DFT results

We ran r2SCAN+rVV10 on a 4-atom Ru cluster on monolayer WS2 (lowest form found, unreacted with the surface) (remark: this method missed its lab check) and found that its average adatom–adatom binding energy per atom of the cluster, isolated-adatom reference (positive = attractive) is 1.19 eV, its E_detach (one atom to an isolated adatom) is 2.31 eV, its per-atom energy with the bulk metal as zero is 2.97 eV and its cohesive energy per atom of the adsorbed cluster, including its bonding to the surface, vs. free atoms (positive = bound) is 3.71 eV.
When a fluorine atom occupying an oxygen lattice site in α-Al2O3 (q = +1, without phonon-carrier scattering, orientational average) is calculated with HSE06 (partly with r2SCAN force constants) + T-matrix and Boltzmann transport (remark: the same calculation in r2SCAN missed its lab check on dopants that give free carriers; the defect's scattering is probably a little low), the critical defect density nc for a 10% loss of lattice thermal conductivity (LTC) at 300 K is 1.7e+20 per cm³.
We ran scalar-relativistic PBE0 on a pair of neutral La and Ta atoms in vacuum (lowest electronic state found, relative to the separated-atom limit) (remark: not checked against measurements) and found that its interatomic potential at 0.4 Å is 8654.8 eV, its interatomic potential at 0.45 Å is 5971.8 eV, its interatomic potential at 0.5 Å is 4266.9 eV, its interatomic potential at 0.6 Å is 2331.4 eV, its interatomic potential at 0.7 Å is 1330.2 eV and its interatomic potential at 0.8 Å is 786.9 eV.
We ran B2GP-PLYP-D3(BJ)//ωB97X-D3(BJ) on gaseous GaMe3(NH3) (name: amminetrimethylgallium) (remark: not checked against measurements; the ion is at best metastable) and found that its vertical detachment energy of the anion (weakly bound fragments) is 0.77 eV.
When dissociative electron capture by gaseous RhClBr to give RhBr + Cl⁻ is calculated with ωB97M-V//ωB97X-D3(BJ) (remark: not checked against measurements), the Eth (thermochemical, 0 K) is -0.61 eV.
When an O atom (bonded to 2 Ga and 1 Zn at 1.81 to 1.97 Å) in amorphous InGaZnO4 generated with a cooling rate of 270 K/ps (undefected host, quenched structure no. 4) is calculated with LAK on r2SCAN geometries (remark: such values missed their lab check; a learned potential made the glass), the C_Q(¹⁷O) is 5.21 MHz.
We ran r2SCAN with semicore states on an O atom (bonded to 3 In and 1 Zn at 2.15 to 2.24 Å) in amorphous ternary oxide containing indium and zinc in a mole ratio of 5 to 1 (undefected host, quenched structure no. 1) (remark: such values missed their lab check; a learned potential made the glass) and found that its C_Q(¹⁷O) is 2.06 MHz.
We ran LAK + Boltzmann transport with a constant relaxation time on B19 AuCd in Pmma (after r2SCAN structural relaxation, unit cell with b < a < c) (remark: the same calculation in r2SCAN missed its lab check on Hall coefficients for a constant mean free path; the mean Hall coefficient's sign depends on the scattering that is assumed) and found that its ordinary RH (B ∥ a, B → 0, 295 K) is -0.005 ×10⁻¹⁰ m³/C, its ordinary Hall coefficient for B ∥ b and ωcτ ≪ 1 at 295 K (RH < 0 for electrons) is -0.588 ×10⁻¹⁰ m³/C, its weak-field ordinary Hall constant at 295 K for a c-axis field (positive if hole-like) is -0.031 ×10⁻¹⁰ m³/C and its ordinary RH at 295 K (low-field limit, directional average, negative if electron-like) is -0.208 ×10⁻¹⁰ m³/C.